## Sn2HfS4Se2 in Cm, #8
r2SCAN+rVV10+SOC results
V/N: 24.1 Å3/atom

## Cr4N in Cmmm, #65
mBEEF results
V/N: 10.1 Å3/atom

## RhAsSe in P213, #198
DFT (PBEsol) results
wavenumber of the lowest-lying optical phonon at the Brillouin zone centre (negative if imaginary): 123.0 cm⁻¹
average lattice thermal conductivity at 300 K: 28.23 W/m-K
κ_l,avg (300 K, no isotope scattering): 29.88 W/m-K

## SnCdCu2Se3Te in Cm, #8, -1.5% (010) biaxial strain
r2SCAN0 results
calculated band-gap energy: 1.40 eV

## Li3Cs2I5 in C2/m, #12, under 4 GPa pressure
hybrid DFT (HSE06) results
calculated band-gap energy: 4.80 eV

## KAgTiF6 in P312
BLYP results
elastic modulus C33: 24.13 GPa
elastic modulus C44: 10.60 GPa
ν (Hill average): 0.327
polycrystalline longitudinal elastic wave velocity v_l: 3.567 km s⁻¹
v_t (polycrystal): 1.808 km s⁻¹
Debye temperature Θ_D from the average sound velocity: 228.1 K

## L-SbOF in Pnma
DFT-LDA results
calculated minimum vertical band gap: 2.879 eV

## GaCu3Ca2 in Cm, #8
r2SCAN+SOC results
density of electronic states g(E) within roughly 0.2 eV on either side of the Fermi level: 0.525 states/eV per atom

## Sr2HfS4 in I4/mmm
DFT (PBEsol) results
calculated minimum vertical band gap: 0.714 eV

## NbAg2LiSe4 in P-42m, #111
DFT-LDA results
remark: doubtful
hole effective mass (harmonic mean over directions): 0.675 m_e

## PtRhMoTa in Pmmm, #47
DFT-LDA results
density of electronic states g(E) within roughly 0.2 eV on either side of the Fermi level: 0.519 states/eV per atom
average electron speed at the Fermi level: 6.352 10⁵ m/s

## Al3CuAuNiZr3 in P-6, #174
vdW-DF-C09 results
V/N: 16.8 Å3/atom

## Al6Co4NbTa in I4/mmm, #139
optB86b-vdW results
V/N: 13.1 Å3/atom

## InNaRb2I4 in P2/m, #10
DFT (r2SCAN) results
wavenumber of the lowest-lying optical phonon at the Brillouin zone centre (negative if imaginary): 23.86 cm⁻¹
orientationally averaged electronic relative permittivity ε_r,∞: 3.401
isotropically averaged refractive index n(λ → ∞): 1.844

## Ag4Cu in Fmmm
r2SCAN-L results
calculated band-gap energy: 0.00 eV

## MnCaF6 in R-3, #148, uniaxially strained by -4.5% along [0001]
SevenNet-l3i5 (machine-learned potential) results
V/N: 16.4 Å3/atom